First-principles data

A cobalt atom occupying a nitrogen lattice site in V2N in #162 (most stable of the symmetry-inequivalent sites, chemical-potential limits from the pure elements or the onset of spontaneous vacancies, other compounds neglected) was studied in r2SCAN meta-GGA (remark: not checked against measurements), where its solution energy (V-rich, Co from bulk Co) equals 2.28 eV and its solution energy (N-rich, Co from bulk Co) equals 5.57 eV. Within LAK on r2SCAN geometries, a Zn atom (neighbours O at 1.94, 1.98, 2.02 and 2.06 Å; nearest metal Zn at 2.64 Å; 3.96 Å from the defect) at an O vacancy holding two H (charge +1; as two H on metals; the missing O was bonded to 1 In and 3 Zn; nearest metals In at 1.9 Å, Zn at 2.1 Å, Zn at 2.2 Å, Zn at 2.4 Å and In at 3.3 Å) in amorphous In-Zn oxide (In:Zn = 1:3) (remark: a learned potential made the glass; the structure isn't a minimum in HSE06; this form is never the stable one in HSE06) is found to have a net s spin on the atom (in its PAW sphere) of -0.003 electrons, a net p spin on the atom (in its PAW sphere) of -0.001 electrons and a net d spin on the atom (in its PAW sphere) of 0.012 electrons. adsorbed SiH2CH3 on tetragonal MoSi2(112) (Si termination, 14.5 F/nm² preadsorbed) (slab cell with a surface area of 1.24 nm²) was studied in RPBE//rev-vdW-DF2 (remark: the same calculation in rev-vdW-DF2 missed its lab check on clean surfaces; the surface itself rearranges; the layer has a lower arrangement that the search missed; may include a further rebuilding of the surface), where its formation energy (against CH4(g), SiH4(g) and H2(g)) equals 1.29 eV and its change in adsorption energy from the clean surface (positive if weaker) equals 1.45 eV. LuNi2Ge2 in I4/mmm was studied in r2SCAN meta-GGA (remark: not checked against measurements), where its share of the projected density of states at the Fermi level (Lu s orbitals) equals 1 %, its share of the projected density of states at the Fermi level (Lu d orbitals) equals 22 %, its share of the projected density of states at the Fermi level (Ni s orbitals) equals 1 %, its share of the projected density of states at the Fermi level (Ni p orbitals) equals 2 %, its share of the projected density of states at the Fermi level (Ni d orbitals) equals 51 % and its share of the projected density of states at the Fermi level (Ge s orbitals) equals 2 %. Within r2SCAN+rVV10, an isolated slab with 8 metal-atom layers built from bulk P21/c HfO2 in the (-101) orientation (2 F in place of one O, substitution density 3 per 35 Å² on each surface) (remark: not checked against measurements; the k-mesh can miss a band edge) is found to have an ionisation energy (mean of both faces) of 8.50 eV, an electron affinity (mean of both faces) of 3.76 eV and a calculated band gap (counting any surface states) of 4.73 eV. Within HSE06 + Boltzmann transport with a constant relaxation time, Zn2Sr in #74 (r2SCAN cell and atomic positions, with b > c > a) (remark: the same calculation in r2SCAN missed its lab check on Hall coefficients for a constant mean free path; a component's sign depends on the scattering that is assumed) is found to have an ordinary weak-field Hall coefficient at 295 K (negative if electron-like) (field along a) of -3.22 ×10⁻¹⁰ m³/C, an ordinary weak-field Hall coefficient at 295 K (negative if electron-like) (field along b) of 4.32 ×10⁻¹⁰ m³/C, an ordinary weak-field Hall coefficient at 295 K (negative if electron-like) (field along c) of 4.12 ×10⁻¹⁰ m³/C and an ordinary weak-field Hall coefficient at 295 K (negative if electron-like) (averaged over directions) of 1.74 ×10⁻¹⁰ m³/C. Within r2SCAN meta-GGA, interstitial O in amorphous Ga2O3 (charge -1, with O bonded to Ga at 1.97 Å, Ga at 1.98 Å, Ga at 2.03 Å, Ga at 2.15 Å) (remark: a learned potential made the glass) is found to have a Bader charge of that O of -1.35 e. GaN (wurtzite), Li content 8.33% and Nb content 8.33% of cation sites (0 GPa, Ga40Li4Nb4N48 quasirandom supercell, single configuration) was studied in r2SCAN+rVV10 (remark: not checked against measurements), where its longitudinal sound speed along c at open circuit equals 7.16 km/s. a single W adatom on Cu(111) with In in a quarter of its top layer was studied in transition-state theory on RPBE with r2SCAN+rVV10's prefactor (remark: not checked against measurements; the adatom is metastable, as it's lower once it enters or rearranges the surface; functionals disagree on its spin; the added element's arrangement is assumed), where its rate per path of hopping in the easiest direction (25 °C) equals 160 s⁻¹, its rate per path of hopping in the easiest direction (100 °C) equals 17000 s⁻¹, its rate per path of hopping in the easiest direction (250 °C) equals 3.4e+06 s⁻¹ and its rate per path of hopping in the easiest direction (400 °C) equals 6.5e+07 s⁻¹. the gas-phase dissociative electron attachment e⁻ + styrene → Ph + C2H3⁻ was studied in PBE0-D3(BJ)//ωB97X-D3(BJ) (remark: not checked against measurements), where its thermochemical threshold energy at 0 K equals 4.33 eV. Al/Rh-terminated RhAl(110) with one Al atom 4.3 Å below the surface replaced by Ta was studied in rev-vdW-DF2, where its height of Ta above the clean surface's top atoms equals -4.26 Å, its displacement of Ta from the lattice site equals 0.05 Å, its distance from Ta to the nearest Rh equals 2.57 Å, its distance from Ta to the nearest Al equals 3.02 Å, its Bader charge of Ta equals 1.37 e and its largest displacement of a host atom equals 0.12 Å. Within rev-vdW-DF2, the band of the N-H stretch of weakly hydrogen-bonded NH bonded to two Si (one mode per cell) at the reacting site before the step N-H* + SiMe2(NMe2)2 → N-SiMe2(NMe2)* + HNMe2 on (0001)-oriented β-Si3N4 with 6.0 NH2 and 6.0 NH surface species per nm² (1.5 nm² per periodic cell) (remark: such values missed their lab check in r2SCAN+rVV10) is found to have a harmonic wavenumber of 3261 cm-1. SbEt3 adsorbed on hydroxylated α-Al2O3(0001), with 15.3 bridging OH per nm² (0.73 intact molecules per nm²) was studied in ωB97M-V//r2SCAN+rVV10 (remark: not checked against measurements), where its adsorption energy (negative if bound) equals -0.77 eV. Within rev-vdW-DF2, GaMe3 adsorbed on TiN(111), with a full layer of NH in the places of the next N (1.08 intact molecules per nm²) (remark: not checked against measurements; an idealized termination) is found to have an adsorption energy (negative if bound) of -0.50 eV. An O atom (bonded to 3 Al at 1.78 to 1.84 Å; 4.6 Å from the defect's centre; 3.6 Å into the amorphous Al2O3 from the interface) at an O vacancy (charge +2; 5.4 Å into the amorphous Al2O3 from the interface) in a stack of amorphous-Al2O3/β-Ga2O3(-201) stack was studied in r2SCAN ΔSCF on HSE06 geometries (remark: atoms' shifts narrowly missed their lab check; one small model of the interface; the glass has partly ordered; includes a wider rearrangement of the stack; atoms move off their sites; includes this model's interface dipole), where its core-level O 1s binding-energy shift (relative to the mean line inside the β-Ga2O3 without the defect) equals 1.30 eV. the asymmetric 40.5° grain boundary (5 -14 3)/(-5 -13 6) (Σ23) in fcc Ir was studied in r2SCAN meta-GGA, where its radius of the largest interstitial hole, to the nearest nucleus equals 2.27 Å.